r2SCAN meta-GGA predicts that tetragonal BaGeSi [I41md] has a net magnetization of 0.00 μB/atom.